Calculations on ScAlN2 (P3m1) (-2.25% uniaxial strain along [11-20]) with GGA-PBEsol yield a theoretical Eg^dir of 3.103 eV.

With r²SCAN, we obtain for CsZnTlF4 (I4mm) (+2% uniaxial strain along [001]) a cell volume per atom of 18.5 Å³ per atom.

With PET-OMAD-S (machine-learned potential), we obtain for In4NAs3 (Amm2) a lowest ω_opt(Γ) (< 0 if imaginary) of 20.35 1/cm.

Calculations on CaAgSCl (R-3m) with HSEsol yield a theoretical Eg^dir of 2.804 eV.

Calculations on YSc2In3N6 (P3m1) with r²SCAN yield a hole effective mass (harmonic mean over directions) of 0.432 m_0.

Calculations on Cs3AuI2 (I4/mmm) with PET-MAD-S 1.6 (machine-learned potential) yield a bulk elastic modulus of 9 GPa.

Calculations on Sn3Ge4C (P3m1) (at 3 GPa) with r²SCAN yield a near-Fermi-level density of states (DOS, window half-width ≈ 0.2 eV) of 0.130 states/eV per atom.

Calculations on C54 RuAl2 (-1% biaxial strain in the (100) plane) with rMGGAC yield a theoretical Eg^dir of 1.383 eV.

Calculations on MgPbSe2 (P-3m1) with vdW-DF-cx (remark: without LO-TO splitting) yield a highest Γ-point phonon frequency of 259 1/cm.

With optB86b-vdW, we obtain for half-Heusler ScRhTe a lowest ω_opt(Γ) (< 0 if imaginary) of 170.8 1/cm.

With r²SCAN, we obtain for CaMnCr4Se8 (F-43m) (-0.5% uniaxial strain along [111]) a maximum site-projected spin moment of 4.436 μ_B, a strain energy Es of 0.115 meV/atom and a σ (uniaxial, tension positive) of -0.322 GPa.

Calculations on CdSc2ZrO (P4/mmm) (on the lattice of MgSc2ZrO) with r²SCAN yield a lowest ω_opt(Γ) (< 0 if imaginary) of 124.2 1/cm, an e-ph resistivity at room temperature (I ∥ ab) of 35.86 μΩ-cm, a phonon-limited resistivity along the c axis at room temperature of 30.52 μΩ-cm, a λep of 0.361 and an electron mean free path at room temperature of 5.626 nm.

In experiments on BiTaO4 (phase not stated), the band gap is 2.7 eV. Calculations on BiTaO4 (Cmc21) with HSE yield a theoretical band gap Eg of 4.11 eV.

Calculations on CaIn3 (Pm-3m) with HSE yield a lowest ω_opt(Γ) (< 0 if imaginary) of 74.06 1/cm.

Calculations on ZrRuSe (F-43m) (on the lattice of ZrRuTe) with PET-OMat-S (machine-learned potential) yield a lowest ω_opt(Γ) (< 0 if imaginary) of 122.9 1/cm.

Calculations on CsAgPo (P4/nmm) with r²SCAN yield an effective mass of electrons of 0.13 m_0.

Calculations on Ba2SrNa (Pmmm) with HSE (remark: doubtful: it relaxed to a cell whose proportions differ from the given one's by over 8%) yield a near-Fermi-level density of states (DOS, window half-width ≈ 0.2 eV) of 0.816 states/eV per atom and a mean carrier speed at the Fermi energy of 4.100 10⁵ m/s.

With GGA-PBEsol, we obtain for LaZrSbO6 (P312) a lowest ω_opt(Γ) (< 0 if imaginary) of 90.55 1/cm, a mean high-frequency relative permittivity of 4.268, an average lattice thermal conductivity at room temperature of 5.052 W m-1 K-1, an in-plane (⊥ c) lattice thermal conductivity at room temperature of 5.413 W m-1 K-1, a lattice thermal conductivity parallel to c (300 K) of 4.330 W m-1 K-1 and a mean phonon thermal conductivity κph at room temperature, excluding phonon-isotope scattering of 5.068 W m-1 K-1.

Experimentally, unstrained SiO2 (amorphous, vitreous silica) has a static permittivity of 4. With r2SCAN+D3(BJ)-ATM, we obtain for SiO2 (P21/c) (-2.4% biaxial strain in the (001) plane) a static dielectric constant κ of 4.2.

Calculations on V2Pb (I4/mmm) with GGA-PBEsol yield a lowest ω_opt(Γ) (< 0 if imaginary) of 144.7 1/cm.

Calculations on hexagonal perovskite BaNiO3 (-1% uniaxial strain along [0001]) with HISS+SOC yield a theoretical Eg^dir of 4.024 eV, a strain energy Es of 1.246 meV/atom and a σ (uniaxial, tension positive) of -3.100 GPa.

With SevenNet-l3i5 (machine-learned potential), we obtain for MgSc3O (Pm-3m) (+4.5% shear strain between [110] and [001]) a lowest ω_opt(Γ) (< 0 if imaginary) of 45.03 1/cm.

Calculations on B19 TiPt (Pmma) (+1% biaxial strain in the (001) plane) with SCAN+rVV10 yield a theoretical band gap Eg of 0.00 eV.

With GGA-PBEsol, we obtain for VWSi2C4 (P3m1) a bulk elastic modulus of 230 GPa.

With r²SCAN, we obtain for wurtzite BeS (P63mc) (at 8 GPa) a cell volume per atom of 13.5 Å³ per atom.

With HSE, we obtain for InGa2Sb2As (Imm2) a theoretical Eg^dir of 0.623 eV.

With PBE0-1/3+SOC, we obtain for Cu2CdSnTe4 (I-42m) a theoretical band gap Eg of 1.48 eV.

With GW (G₀W₀@r2SCAN), we obtain for CdInAlSe3Te (P1) a theoretical Eg^dir of 2.430 eV.

With PET-OMat-S (machine-learned potential), we obtain for HfMnAu4 (C2/m) (+4.5% shear strain between [010] and [100]) a strain energy Es of 7.020 meV/atom and a shear stress σs of 2.830 GPa.

Calculations on TaTiN2 (Pmc21) with OFR2 yield a theoretical band gap Eg of 0.00 eV.

Calculations on NiSiGe (F-43m) with PET-OMat-S (machine-learned potential) yield an E_form of -0.23 eV atom⁻¹.

Calculations on Sn2Te5 (C2/m) with HSE yield a lattice parameter a of 14.69 angstrom, a b of 4.294 angstrom, a c-axis length of 9.834 angstrom, a density of 5.664 g/cm^3, an average nearest-neighbour interatomic distance of 2.852 angstrom and an interaxial angle β in the conventional cell of 124.2 degrees.